First-principles data

the reaction CH3C(CH2)CH2* → CH3C(CH)CH2* + H* on Al/Cu-terminated η2-CuAl(001) (axes b < c < a)
functional: r2SCAN+rVV10//rev-vdW-DF2
remark: not checked against measurements
reaction energy (each species adsorbed separately): 0.63 eV

TiSi in Pnma, vacancy-mediated Ag diffusion, on the Si site, paired with a V_Si, axes b < c < a
functional: DFT (r2SCAN)
remark: this method missed its lab check; an upper bound
activation energy of diffusion at a fixed vacancy concentration: 3.01 eV

parallel bilayer of Bi2Se3 in AbCaB AbCaB stacking, stacking listed bottom to top, anions in uppercase
functional: DFT (LDA)
remark: not checked against measurements
energy relative to AbCaB CaBcA stacking: 64.53 meV per unit cell
interlayer spacing between the facing atomic planes: 2.734 Å
interlayer shear mode of rigid layers: 9.0 cm-1
interlayer breathing mode of rigid layers: 21.7 cm-1

rutile (TiO2), Hg_Ti center, spin magnetic moments of 1 and 0 μB in charge states +1 and 0, respectively
functional: DD-r2SCAN
remark: one charge is never the lowest (negative U); depends on the cell's size; such values missed their lab check
relaxation energy (charge +1, from the geometry of charge 0): 0.85 eV
Huang Rhys factor (charge +1, from the geometry of charge 0): 20
effective phonon energy (charge +1, along the +1/0 configuration coordinate): 35 meV
relaxation energy (charge 0, from the geometry of charge +1): 0.91 eV
Huang Rhys factor (charge 0, from the geometry of charge +1): 21
effective phonon energy (charge 0, along the +1/0 configuration coordinate): 35 meV

cubic BAs in F-43m, Cr_B center, spin magnetic moments of 3 and 4 μB in charge states 0 and -1, respectively
functional: DD-r2SCAN
remark: such values missed their lab check
vertical emission energy if radiative (electron capture at charge 0): 0.53 eV
vertical photoionization energy (electron release from charge -1): 0.85 eV
vertical emission energy if radiative (hole capture at charge -1): 1.03 eV
vertical photoionization energy (hole release from charge 0): 1.35 eV

near-interface oxygen vacancy in the Al2O3/As-terminated GaAs(001) stack, 4.7 Å into the amorphous Al2O3 from interface 1, the upper As-terminated (001) face of GaAs against Al2O3, at a site bonded to 2 Al, Fermi level at the VBM of GaAs, against O2 molecules
functional: HISS
remark: one site in one model; not checked against measurements
formation energy (charge +1): 6.45 eV
formation energy (charge 0): 5.67 eV

2×1-reconstructed (100) face of germanium with one hydrogen atom chemisorbed on every dimer atom, band of the Ge-N stretch of N bonded to two C and Ge (mixed with the motion of the slab's own bonds; the lower in wavenumber of 2 such; one mode per cell) at the reacting site after the step Ge-H* + Hf(NEtMe)4 → Ge-NEtMe* + HfH(NEtMe)3, lateral cell size 1.3 nm²
functional: DFT-PBEsol
remark: the product may have lower forms
harmonic wavenumber: 326 cm-1

bare Pd(111), Si atom (in SiH; bonded to H, and to 3 Pd of the surface) of reacted SiH2I2 (split into SiH (on Pd), H (on Pd) and 2 × I (on Pd)), coverage 0.95 per nm²
functional: r2SCAN on r2SCAN+rVV10 geometries
remark: other products may be lower
Bader charge of Si (ground state): 1.83 e
Bader charge of Si (with the core hole, counting its charge): 0.62 e
adsorbate's gain of Bader electrons with the core hole (which overstates the charge transfer): 1.89

HfB2 in P6/mmm, interstitial Ni
functional: RPBE on r2SCAN geometries
remark: not checked against measurements; may not be converged with the cell's size; it pushes an atom of B off its site
solution energy (against bulk Ni): 5.90 eV

a-GaZnO (Ga:Zn = 1:1), Zn atom (neighbours O at 1.83 and 2.01 Å; H at 1.54 Å; nearest metal Ga at 3.03 Å; 1.54 Å from the defect) at an O vacancy holding one H (charge +1; as H on metal; the missing O was bonded to 1 Ga and 3 Zn; nearest metals Zn at 2.0 Å, Zn at 2.0 Å, Ga at 2.1 Å, Zn at 2.1 Å and Ga at 3.2 Å)
functional: LAK on r2SCAN geometries
remark: such values missed their lab check; a learned potential made the glass
quadrupole coupling C_Q of ⁶⁷Zn: 51.1 MHz
field-gradient asymmetry η: 0.76

RhSi in Pnma, added P atom, having taken the site of one Si, which it pushed off
functional: DFT (r2SCAN)
remark: not checked against measurements; a lower pair with a displaced host atom isn't counted; may not be converged with the cell's size; may depend on the cell's size; probably only metastable against splitting into two defects
formation energy relative to that of P's most stable site (extreme Rh-rich limit, where a native defect costs no energy): 4.66 eV
formation energy relative to that of P's most stable site (extreme Si-rich limit, where a native defect costs no energy): 1.56 eV
formation energy relative to that of P's most stable site (chemical potentials midway between their two extremes): 3.11 eV

GaN, Fe_Ga–H_i pair, total magnetic moment 5 μB for q = +1 and 4 μB for q = 0, metastable configuration at q = 0
functional: DFT (r2SCAN)
remark: such values missed their lab check
relaxation energy (charge +1, from the geometry of charge 0): 0.64 eV
Huang Rhys factor (charge +1, from the geometry of charge 0): 21
effective phonon energy (charge +1, along the +1/0 configuration coordinate): 25 meV
relaxation energy (charge 0, from the geometry of charge +1): 0.83 eV
Huang Rhys factor (charge 0, from the geometry of charge +1): 26
effective phonon energy (charge 0, along the +1/0 configuration coordinate): 28 meV